Computed values

cubic calcium difluoride (No. 225) / DFT (PBEsol) / lowest optical phonon at the zone centre (negative if imaginary): 254.0 cm⁻¹ / mean electronic relative permittivity: 2.313 [experimental value: electronic permittivity 2.06 (fluorite, at optical frequencies)]
IrNi3Si4 (Pm) / GFN1-xTB (tight binding) (remark: doubtful: it relaxed to a cell whose proportions differ from the given one's by over 8%) / lowest optical phonon at the zone centre (negative if imaginary): 79.39 cm⁻¹
MgV2O6 (C2/m), at 10 GPa / DFT (PBE) / lowest optical phonon at the zone centre (negative if imaginary): 136.5 cm⁻¹ / mean electronic relative permittivity: 4.508 / long-wavelength refractive index (mean over directions): 2.123
h-boron nitride, under biaxial strain of -1% in the (0001) plane / rev-vdW-DF2 / lowest optical phonon at the zone centre (negative if imaginary): 34.24 cm⁻¹
tetragonal Ca2TiMoO6 (No. 123) / CHGNet 0.3.0 (machine-learned potential) / lowest optical phonon at the zone centre (negative if imaginary): -183.0 cm⁻¹
HfSTe, isolated sheet / DFT (PBEsol) / lowest optical phonon at the zone centre (negative if imaginary): 73.65 cm⁻¹
ZnHgSeTe (P3m1) / Stillinger-Weber (force field) / lowest optical phonon at the zone centre (negative if imaginary): 57.66 cm⁻¹
zinc-blende SiGe, under biaxial strain of -1.6% in the (110) plane / DFT (PBE) / lowest optical phonon at the zone centre (negative if imaginary): 403.0 cm⁻¹
tetragonal CaSrHf2O6 (No. 123) / SevenNet-0 (machine-learned potential) / lowest optical phonon at the zone centre (negative if imaginary): -182.4 cm⁻¹
BiBa2NbO6 (P4/mmm) / SevenNet-l3i5 (machine-learned potential) / lowest optical phonon at the zone centre (negative if imaginary): -196.7 cm⁻¹
cubic zirconium oxide sulfide / DFT (PBEsol) / lowest optical phonon at the zone centre (negative if imaginary): 137.6 cm⁻¹
alpha-ditantalum carbide (No. 164), biaxially strained by -1.5% in the (0001) plane, cell otherwise fixed / DFT (PBEsol) / lowest optical phonon at the zone centre (negative if imaginary): 134.8 cm⁻¹